DFT results

## (111)-oriented bcc Fe surface, t_film = 5.6 Å
WC results
remark: doubtful: it includes the strain energy of another functional's geometry
surface formation energy: 3.2 J/m²
measured: Fe (bcc, Im-3m): mean surface energy = 2.1 J/m²